Calculated properties

According to r²SCAN+rVV10, Co substituting for Ir in Ba2Ir3O9 in I23 (1 in 6) (remark: doubtful: it includes the strain energy of another functional's geometry) has a substitution energy E_sub of -0.55 eV.
According to mBEEF, W-site Re in scheelite-type WBaO4 in I41/a (substituted fraction x = 1/4) (remark: doubtful: it includes the strain energy of another functional's geometry) has a substitution energy E_sub of 3.67 eV.
At the PET-OMat-S (machine-learned potential) level, Ga-site Zn in GaRu2La5 in Fmmm (substituted fraction x = 1/4) shows a substitution energy E_sub of 0.62 eV.
At the r2SCAN level, In-site Cd (site 1 of 2) in In3Au12Cr in P4/mmm (substituted fraction x = 1/6) shows a substitution energy E_sub of -0.15 eV.
At the PET-OMat-S (machine-learned potential) level, Sr-site Na in IrSr3LiO6 in R-3c (substituted fraction x = 1/12) shows a substitution energy E_sub of 2.94 eV.
According to r2SCAN, Sn-site Bi (site 2 of 2) in Sn3CdSe4 in P4/mmm (substituted fraction x = 1/12) has a substitution energy E_sub of 0.53 eV.
According to PBEsol, Si-site Ga (site 4 of 5) in GeSi7 in Pmma (substituted fraction x = 1/28) (remark: doubtful) has a substitution energy E_sub of 0.62 eV.
According to mBEEF, vanadium-site Hf in 211 MAX phase AlV2C (substituted fraction x = 1/16) (remark: doubtful: it includes the strain energy of another functional's geometry) has a substitution energy E_sub of 0.28 eV.